## La1 Os1 Si1 in P4/nmm
DFT (PBE) results
energy of formation: -0.64 eV per atom

## La1 Na1 O6 W1 Zn1 in C2/m
r2SCAN meta-GGA results
energy of formation: -2.60 eV per atom

## Be5 Na2 P4 in P-4m2
r2SCAN meta-GGA results
energy of formation: -0.44 eV per atom

## Br6 In1 Lu1 Rb2 in P21/c
r²SCAN+rVV10 results
energy of formation: -1.79 eV per atom

## Gd1 Ge1 K1 Te4 in P21
r2SCAN meta-GGA results
energy of formation: -0.94 eV per atom

## Mn2 Sn1 V1 in Fm-3m
DFT (PBEsol) results
energy of formation: -0.01 eV per atom

## IrAsS in Pca21
r²SCAN+rVV10 results
energy of formation: -0.72 eV per atom

## baddeleyite-type hafnium dioxide
r²SCANh results
energy of formation: -3.83 eV per atom
lab value: formation enthalpy -3.861 eV/atom (monoclinic, 298 K, combustion calorimetry)

## Cu1 Li2 O3 in P3112
r2SCAN meta-GGA results
energy of formation: -1.29 eV per atom

## KBaAsO4 in Pnma
r2SCAN meta-GGA results
energy of formation: -2.30 eV per atom

## molybdic oxide (MoO3) in Cmcm, without spin polarization
r²SCAN+rVV10 results
energy of formation: -2.08 eV per atom
lab value: MoO3 (Pnma): formation enthalpy -756.1 kJ/mol, or -1.959 eV/atom (298 K)

## molybdenum pentachloride (MoCl5) in C2/m
DFT (PBE) results
energy of formation: -0.87 eV per atom
lab value: MoCl5 (NbCl5 type, C2/m): formation enthalpy -530 kJ/mol

## InCl in Fm-3m
DFT (PBE) results
energy of formation: -0.84 eV per atom
lab value: InCl (P213): formation enthalpy -186.2 kJ/mol (298.15 K)

## Ag2 Ge1 S4 Sr1 in I-42m
r²SCAN+rVV10 results
energy of formation: -0.88 eV per atom

## CsV2F6 in P63/mmc
r²SCAN+U results
energy of formation: -3.09 eV per atom

## ordered In0.5Al0.5P in I-42d
HSEsol results
energy of formation: -0.52 eV per atom

## LiBaNbO4 in I-4
HSE06 hybrid DFT results
energy of formation: -2.79 eV per atom

## Fe1 Li1 O3 in Fddd
r²SCAN+U results
energy of formation: -1.40 eV per atom

## Mg1 Ru1 in P4/mmm
r2SCAN meta-GGA results
energy of formation: 0.16 eV per atom

## silver difluoride (AgF2) in I4/mcm
HSE06 hybrid DFT results
energy of formation: -1.12 eV per atom
lab value: AgF2 (Pbca): formation enthalpy -360 kJ/mol, or -1.244 eV/atom (298 K)

## F7 Li1 Mg1 V1 in Imma
r²SCAN+U results
energy of formation: -3.27 eV per atom

## CaCo2O4 in P21/m
r²SCAN+rVV10 results
energy of formation: -1.99 eV per atom

## BaMgI4 in I41/a
r²SCAN+rVV10 results
energy of formation: -1.61 eV per atom

## Ag2 Lu1 Sc1 Si2 in P-6m2
r2SCAN meta-GGA results
energy of formation: -0.47 eV per atom

## In2 Li3 Ni3 in I-42d
r2SCAN meta-GGA results
energy of formation: -0.15 eV per atom

## NaCoSnO4 in P-6
r2SCAN meta-GGA results
energy of formation: -1.63 eV per atom

## Li5CuN2 in Immm
r2SCAN meta-GGA results
energy of formation: -0.43 eV per atom

## potassium trichloride (KCl3) in R-3m
r2SCAN meta-GGA results
energy of formation: -1.15 eV per atom

## cubic cadmium telluride
r2SCAN meta-GGA results
energy of formation: -0.57 eV per atom
lab value: formation enthalpy -24.3 kcal/mol (298 K)

## Br8 Pa1 Y1 in Cm
r²SCAN+rVV10 results
energy of formation: -1.75 eV per atom

## Be1 C2 Ni1 V2 in P-4m2
r²SCAN+rVV10 results
energy of formation: -0.32 eV per atom

## Br4 K2 Mg1 in Cmmm
r²SCAN+rVV10 results
energy of formation: -1.83 eV per atom